Computed values

Hf4Te3Se5 (Pm) by DFT (r2SCAN) -> V/N 29.1 Å3/atom
CdZnAs4 (P2_1/c) by r²SCAN+rVV10 -> bulk modulus 57 GPa
BaY5P4 (P-3m1) by r²SCAN+rVV10 -> maximum local magnetic moment 0.23 Bohr magnetons, magnetization 0.00 T, absolute spin polarisation at the Fermi level 16 %, E(lowest non-FM order) − E(FM) 25 meV per magnetic atom
Sr3MgSi2O8 (C2/c) by DFT (r2SCAN) -> ρ_calc 4.37 g/cm^3, energy relative to competing phases -7 meV per atom, cohesive energy per atom 6.06 eV per atom